Sr2MgTeO6 in C2/m by DFT-HSE06 => calculated direct band gap 4.58 eV
RbOH in P2_1/m by DFT-HSE06 => calculated direct band gap 4.99 eV
ordered ZnSnSb0.5As1.5 in C2 by r2SCANh => calculated direct band gap 0.59 eV, theoretical density 5.58 g cm⁻³, formation energy ΔEcp relative to the most competing phases 16 meV/atom
NaV3O7 in Pnma by DFT-HSE06 => calculated direct band gap 1.62 eV
SrLa2Al2O7 in Cmmm by DFT-HSE06 => calculated direct band gap 4.68 eV
LiSrAs in Pnma by DFT-HSE06 => calculated direct band gap 1.71 eV, theoretical density 4.05 g cm⁻³, formation energy ΔEcp relative to the most competing phases -62 meV/atom
CdGa4P4S in R3m by DFT-HSE06 => calculated direct band gap 2.36 eV
Bi2SiO5 in Cmc21 by DFT-HSE06 => calculated direct band gap 4.02 eV, calculated band gap with SOC 3.65 eV
Ga4SnSb2Se in I-42m by DFT-HSE06 => calculated direct band gap 0.67 eV, calculated band gap with SOC 0.53 eV
K2Pb3MnO8 in R3m by DFT-HSE06 => calculated direct band gap 1.31 eV, theoretical density 5.91 g cm⁻³, formation energy ΔEcp relative to the most competing phases 95 meV/atom
Ge2As2Te5 in P-3m1 by DFT-HSE06 => calculated direct band gap 0.52 eV, calculated band gap with SOC 0.22 eV
TcP3 in Pnma by DFT-HSE06 => calculated direct band gap 0.94 eV, calculated band gap with SOC 0.90 eV